Calculated properties

LDA predicts that SnHf2SiO8 (space group C2/m) has a hole conductivity effective mass (directional harmonic mean) of 1.863 m0.

N12 predicts that KTlPbI4 (space group Cm, #8) (remark: doubtful) has a hole conductivity effective mass (directional harmonic mean) of 0.710 m0.

mBJ gives CsMgCuSe2 (space group Cmme) (remark: doubtful) a hole conductivity effective mass (directional harmonic mean) of 1.308 m0.

r²SCAN gives ZnIn3PTe4 (space group P1, #1) a hole conductivity effective mass (directional harmonic mean) of 0.254 m0.

r2SCAN+rVV10 predicts that Mg2Cd2ZnSe5 (space group Imm2, #44) has a hole conductivity effective mass (directional harmonic mean) of 0.680 m0.

r²SCAN gives Cd2HgZnTe4 (space group Pm) a hole conductivity effective mass (directional harmonic mean) of 0.183 m0, a max. Γ phonon freq. (computed cell) of 167.9 cm^-1 and a ΔH_mix relative to Cd3ZnTe4 (Pm) and Hg3ZnTe4 (Pm) of 1.957 meV per atom.

r²SCAN gives BaBeAsH (space group P3m1, #156) a hole conductivity effective mass (directional harmonic mean) of 0.936 m0.

HISS gives RbKLiBi (space group P21/m, #11) a hole conductivity effective mass (directional harmonic mean) of 1.992 m0, a VRH shear modulus G of 7.41 GPa, an E_Hill of 18.71 GPa, a max. Γ phonon freq. (computed cell) of 426.0 cm^-1, a ΔH_mix relative to Rb2LiBi (Cmcm) and K2LiBi (Cmcm) of 0.552 meV per atom and a ν_VRH of 0.262.